Computed values

Task: estimate the HSE06 on r2SCAN+rVV10 geometries result for a parallel bilayer of MgBr2 on ZrSe2 in AbC AbC stacking (sites lettered from the bottom, anions in capitals, strained to a common lattice) (remark: not checked against measurements).
Answer: E_VBM(Γ) − E_vac (top side) -6.130 eV, fraction of the VBM state localized on layer 1 from the bottom 100 %, fraction of the VBM state localized on layer 2 from the bottom 0.00 %, M-point conduction-band minimum (CBM) measured from the upper-surface vacuum level -4.895 eV, layer-resolved CBM weight (layer 1, numbered bottom to top) 100 % and layer-resolved CBM weight (layer 2, numbered bottom to top) 0.00 %

Task: estimate the LDA result for a bilayer of ZrSSe (Se-Zr-S from the bottom) on ZrSe2 in AbC AbC stacking (sites lettered from the bottom, anions in capitals, strained to a common lattice) (remark: not checked against measurements; rough, as the gap is nearly or fully closed).
Answer: E_v vs. top-surface vacuum level -5.550 eV and energy of the conduction band bottom with the top-side vacuum level set to zero -5.429 eV

Task: estimate the LDA result for a ZrSSe (S-Zr-Se from the bottom) on ZrS2 bilayer in AbC BcA stacking (stacking notation starts at the bottom, capitals mark anions, common in-plane lattice imposed on the layers) (remark: not checked against measurements).
Answer: E_v vs. top-surface vacuum level -5.873 eV and energy of the conduction band bottom with the top-side vacuum level set to zero -5.707 eV

Task: estimate the r²SCAN result for α-In2Se3-prototype monolayer AlInSeTe2 (top to bottom Te-In-Se-Al-Te) (polar form = fourfold metal below, reversed form = fourfold metal above, evaluated at the polar form's lattice) (remark: not checked against measurements).
Answer: E_v vs. top-surface vacuum level -5.012 eV and energy of the conduction band bottom with the top-side vacuum level set to zero -3.392 eV

Task: estimate the optB86b-vdW result for a bilayer of GaSe-type GaInSe2 (Se-In-Ga-Se from the bottom) on ZrSe2 in AbC BccB stacking (stacking notation starts at the bottom, capitals mark anions, common in-plane lattice imposed on the layers) (remark: not checked against measurements).
Answer: E_v vs. top-surface vacuum level -5.582 eV and energy of the conduction band bottom with the top-side vacuum level set to zero -5.004 eV

Q: What does LDA give for GaSe 4-layer slab, AbbA/BccB/CaaC/BccB stacking (atomic planes listed from the bottom, A/B/C for anions and a/b/c for cations) (remark: not checked against measurements)?
A: The E_v vs. top-surface vacuum level is -5.317 eV and the energy of the conduction band bottom with the top-side vacuum level set to zero is -4.134 eV.

Q: What does r2SCAN+rVV10 give for 6L MoS2 (AbA/BcB/CaC/AbA/CaC/AbA) (atomic planes listed from the bottom, A/B/C for anions and a/b/c for cations) (remark: not checked against measurements)?
A: The E_VBM(Γ) − E_vac (top side) is -5.542 eV, the fraction of the VBM state localized on layer 1 from the bottom is 1 %, the fraction of the VBM state localized on layer 2 from the bottom is 7 %, the fraction of the VBM state localized on layer 3 from the bottom is 24 %, the fraction of the VBM state localized on layer 4 from the bottom is 40 % and the fraction of the VBM state localized on layer 5 from the bottom is 24 %.

Q: What does rev-vdW-DF2 give for a bilayer of BiTeBr (Br-Bi-Te from the bottom) on BiTeBr (Te-Bi-Br from the bottom) in AbC AbC stacking (atomic planes listed from the bottom, A/B/C for anions and a/b/c for cations) (remark: not checked against measurements)?
A: The E_v vs. top-surface vacuum level is -5.854 eV and the energy of the conduction band bottom with the top-side vacuum level set to zero is -4.327 eV.